At the r2SCAN+rVV10 level, C7H5NO5Pb (space group P21/c) shows a mean atomic volume of 10.2 A^3/atom.